First-principles data

PBE gives CdAl₂GeO₆ (R3) a CBM effective mass of 0.28 m_0.
PBE predicts that ScAlN2 (C2/m) (-1.6% biaxial strain in the (010) plane) has a CBM effective mass of 0.34 m_0.
LDA predicts that CaZn₃O₄ (I4̄2m) (-0.5% strain applied along the [100] axis) has a CBM effective mass of 0.27 m_0.
PBEsol gives GaInO₃ (Cm) a CBM effective mass of 0.18 m_0.
vdW-DF-C09 predicts that AsSbSeTe2 (R3m) (remark: doubtful: the gap is so narrow that the bands may be inverted) has a CBM effective mass of 0.10 m_0.
r²SCAN predicts that PbSiCl₆ (P312) has a CBM effective mass of 1.34 m_0.
PBEsol gives pyrophanite (manganese titanate) (-1% strain applied along the [0001] axis) a CBM effective mass of 2.26 m_0.
PBEsol predicts that Ta2O5 (Pmmn) has a CBM effective mass of 0.41 m_0.